First-principles data

* clean (110) surface of GaP, reaction Bi(CH3)3(g) → Bi(CH3)2* + CH3* (dissociative adsorption; Bi(CH3)2 goes to the P atom and CH3 to the Ga atom) at two bonded surface atoms (bare Ga and bare P), cell area 1.25 nm²: r2SCAN+rVV10 final-state Bi–P bond length (new bond) 2.65 Å, final-state C–Ga bond length (new bond) 1.97 Å